First-principles data

| Crystal | Symmetry | Case | observed | Functional | Remark | γ$_{surf}$ [J m-2] |
|---|---|---|---|---|---|---|
| Rb4KF5 | I4/m | (001) surface, 11.1 Å film | - | HSE06 | - | 0.16 |
| orthorhombic ZrO$_2$ (zirconium dioxide) | #29 | (110) surface, slab thickness = 10.9 Å | ZrO2 (monoclinic, P21/c): mean surface energy 1.9 J/m² (surface enthalpy, derived from experimental data) | r²SCAN+D3(BJ)-ATM | - | 1.81 |
| tetragonal TiRhPtZn | #119 | (100) surface, slab thickness = 4.0 Å | - | r2SCAN | - | 2.16 |
| orthorhombic ordered Mg$_{0.5}$Hg$_{0.5}$S | #26 | (010) surface, slab thickness = 21.0 Å | - | HSE06 | - | 0.22 |
| trigonal NbTi$_2$C$_3$ | #164 | (10$\bar{1}$0) surface, slab thickness = 5.3 Å | - | PET-OMAD-S (machine-learned potential) | - | 3.97 |
| rock-salt indium monoselenide | - | (001) surface, slab thickness = 11.6 Å | - | PBEsol | - | 0.25 |
| trigonal RbGeVCl$_6$ | #149 | (11$\bar{2}$0) surface, slab thickness = 6.5 Å | - | HSE06 | doubtful: it includes the strain energy of another functional's geometry | 0.02 |
| PdF3 | P321 | (10-10) surface, 15.6 Å film | - | PET-MAD-S 1.6 (machine-learned potential) | - | 0.34 |